Computed values

Al1 As8 Ga7 (space group F-43m), F_As, ordered alloy, 16e Wyckoff site, Al1Ga3 coordination, average bond length 2.45 Å, defect-favouring growth limit, μ_F = -5.05 eV and μ_As = -0.9 eV referenced to the pure elements by r²SCAN with HSE06 band edges (remark: not checked against measurements) → defect formation energy ΔHD,q (q = +2, EF = EV) 1.75 eV, defect formation energy ΔHD,q (q = +1, EF = EV) 2.50 eV, defect formation energy ΔHD,q (q = 0, EF = EV) 2.88 eV, defect formation energy at mid-gap 2.88 eV
InAl7N8 (space group Cm), Sc on Al's site, an ordered alloy, on the 2a site with 4 N neighbours at a mean 1.91 Å, with chemical potentials relative to the elements of -4.17 eV for Sc and -3.06 eV for Al by r²SCAN with HSE06 band edges (remark: not checked against measurements) → defect formation energy ΔHD,q (q = +1, EF = EV) 0.82 eV, defect formation energy ΔHD,q (q = 0, EF = EV) 0.93 eV, defect formation energy ΔHD,q (q = -1, EF = EV) 6.19 eV, defect formation energy at mid-gap 0.93 eV
Ge4 S3 Se1 (space group P-1), Na_Ge, ordered alloy, Wyckoff position 2i, coordinated by 3 S at a mean distance of 2.44 Å, growth conditions minimizing its formation energy, μ_Na = -2.17 eV and μ_Ge = 0 eV referenced to the elemental phases by r²SCAN+rVV10 with HSE06 band edges (remark: not checked against measurements) → defect formation energy ΔHD,q (q = -1, EF = EV) 1.03 eV, defect formation energy at mid-gap 0.22 eV
m-HfO2, Ir_Hf, at the chemical-potential limit giving the lowest formation energy, Δμ(Ir) = -0.66 eV, Δμ(Hf) = -9.21 eV (elemental references) by r²SCAN with HSE06 band edges (remark: an unsure finite-size correction; not checked against measurements) → defect formation energy ΔHD,q (q = -4, EF = EV) 18.94 eV, defect formation energy ΔHD,q (q = -5, EF = EV) 23.43 eV
cubic SrTiO3 (space group Pm-3m), Er on Ti's site, with chemical potentials relative to the elements of 0 eV for Er and 0 eV for Ti by r²SCAN with HSE06 band edges (remark: the guest's 4f shell is frozen; not checked against measurements) → defect formation energy ΔHD,q (q = +1, EF = EV) 2.83 eV, defect formation energy ΔHD,q (q = -1, EF = EV) 3.75 eV, defect formation energy at mid-gap 2.09 eV
Al7 Ga1 N8 (space group Cm), Ce_Ga, ordered alloy, at the chemical-potential limit that minimizes the defect formation energy, μ_Ce = -2.2 eV and μ_Ga = -0.1 eV referenced to the elements by r²SCAN with HSE06 band edges (remark: not checked against measurements) → defect formation energy ΔHD,q (q = +1, EF = EV) 0.43 eV, defect formation energy ΔHD,q (q = 0, EF = EV) 3.35 eV, defect formation energy ΔHD,q (q = -1, EF = EV) 8.66 eV, defect formation energy ΔHD,q (q = -2, EF = EV) 14.69 eV, defect formation energy at mid-gap 3.05 eV
Ga1 P1, Ba_Ga, μi = μi(pure element) for every species by HSE06 (remark: not converged with the cell's size; not checked against measurements) → defect formation energy ΔHD,q (q = +1, EF = EV) 2.07 eV
rhombohedral Bi2Te3 (space group R-3m), N_Te, 6c site with 3 Bi and 2 Te contacts averaging 3.36 Å, at the point in the growth window where the defect forms most readily, element-referenced μ(N) = -1.03 eV and μ(Te) = -0.45 eV by r²SCAN+rVV10 with HSE06 band edges + a hydrogenic model with r²SCAN's band mass (remark: not checked against measurements) → defect formation energy ΔHD,q (q = 0, EF = EV) 3.67 eV
Se1 Zn1, Pb_Zn, at the chemical-potential limit giving the lowest formation energy, Δμ(Pb) = -1.34 eV, Δμ(Zn) = -1.7 eV (elemental references) by r²SCAN with HSE06 band edges (remark: not checked against measurements) → defect formation energy ΔHD,q (q = +2, EF = EV) 0.19 eV, defect formation energy ΔHD,q (q = +1, EF = EV) 0.55 eV, defect formation energy ΔHD,q (q = 0, EF = EV) 1.50 eV, defect formation energy at mid-gap 1.50 eV
Aurivillius-phase SrBi2Ta2O9 (space group Cmc21), As_O, site 8b, first shell 1 × Ta at 1.89 Å on average, in the dopant's best-case growth limit, with As at -0.01 eV and O at -2.22 eV versus their elemental reference phases by r²SCAN with HSE06 band edges (remark: an unsure finite-size correction; not checked against measurements) → defect formation energy ΔHD,q (q = +7, EF = EV) -15.20 eV, defect formation energy at mid-gap -2.02 eV
alpha-CaF2, Rh_Ca, at the chemical-potential limit giving the lowest formation energy, Δμ(Rh) = 0 eV, Δμ(Ca) = -7.88 eV (elemental references) by r²SCAN with HSE06 band edges (remark: not checked against measurements) → defect formation energy ΔHD,q (q = +2, EF = EV) -4.65 eV, defect formation energy ΔHD,q (q = +1, EF = EV) -2.58 eV, defect formation energy ΔHD,q (q = 0, EF = EV) 0.74 eV, defect formation energy ΔHD,q (q = -1, EF = EV) 7.11 eV, defect formation energy ΔHD,q (q = -2, EF = EV) 15.30 eV, defect formation energy at mid-gap 0.74 eV
gamma-InSe (space group R3m), interstitial Fe, in the growth that favours it most, with chemical potentials relative to the elements of 0 eV for Fe by r²SCAN+rVV10 with HSE06 band edges (remark: a lower state may be missing; not checked against measurements) → defect formation energy ΔHD,q (q = +2, EF = EV) 0.88 eV, defect formation energy ΔHD,q (q = +1, EF = EV) 1.28 eV, defect formation energy ΔHD,q (q = 0, EF = EV) 2.24 eV, defect formation energy ΔHD,q (q = -1, EF = EV) 3.69 eV, defect formation energy at mid-gap 1.85 eV
Al7 N8 Sc1 (space group Cm), Ca_Al, chemically ordered alloy, host site 2a with 4-fold N coordination, d_avg = 1.91 Å, in the growth limit that most favors the defect, μ_Ca = -1.15 eV and μ_Al = -2.23 eV vs. the elements by r²SCAN with HSE06 band edges (remark: the host itself is unstable; the chemical potentials are unsure; not converged with the cell's size; an unsure finite-size correction; not checked against measurements) → defect formation energy ΔHD,q (q = +3, EF = EV) 3.12 eV
ZnTe (space group F-43m), interstitial As, in the growth that favours it most, with chemical potentials relative to the elements of 0 eV for As by r²SCAN+rVV10 with HSE06 band edges (remark: a lower state may be missing; not checked against measurements) → defect formation energy ΔHD,q (q = +2, EF = EV) 2.13 eV, defect formation energy ΔHD,q (q = +1, EF = EV) 2.08 eV, defect formation energy ΔHD,q (q = -1, EF = EV) 4.23 eV
rhombohedral Bi2Se3, C_Bi, at the chemical-potential limit giving the lowest formation energy, Δμ(C) = 0 eV, Δμ(Bi) = -1.09 eV (elemental references) by r²SCAN+rVV10 with HSE06 band edges (remark: not checked against measurements) → defect formation energy ΔHD,q (q = +1, EF = EV) 2.75 eV, defect formation energy at mid-gap 3.16 eV
Al7 B1 N8 (space group Cm), As_N, ordered alloy, 2a site coordinated by 1 B and 3 Al at an average distance of 1.83 Å, under the growth conditions most favorable for this defect, Δμ_As = 0 eV and Δμ_N = -2.01 eV relative to the elemental phases by r²SCAN with HSE06 band edges (remark: the host itself is unstable; the chemical potentials are unsure; not converged with the cell's size; an unsure finite-size correction; not checked against measurements) → defect formation energy ΔHD,q (q = +5, EF = EV) -2.42 eV, defect formation energy ΔHD,q (q = +3, EF = EV) 0.01 eV